Computed values

Calculations on C_i near SiO₂/4H-SiC on the polar (0001) and (0001̄) faces (model 3) (a-SiO₂/4H-SiC(0001̄) (C face), interface 2, 0.6 Å into the a-SiO₂, q = +2: 1 C + 1 O neighbours, q = -2: 1 C + 1 H + 1 O + 1 Si neighbours) with TASK (remark: one site in one model; includes a wider rearrangement of the stack; the defect moves or rebonds away from this site; the same calculation in HSE06 missed its lab check) yield an effective correlation energy U (charge 0) of 3.15 eV and an effective correlation energy U (charge -1) of -0.42 eV.
Calculations on a Si vacancy near the interface of HfO₂/SiO₂ on Si (001) (interface 1: upper (001) face of Si next to SiO₂, distance into Si: 1.7 Å, site coordination: 4 Si) with TASK (remark: one site in one model; a nearby site is lower; a lower state of another sort isn't counted; the defect moves or rebonds away from this site; includes a wider rearrangement of the stack; the same calculation in HSE06 missed its lab check) yield an effective correlation energy U (charge +1) of 0.20 eV and an effective correlation energy U (charge 0) of 0.39 eV.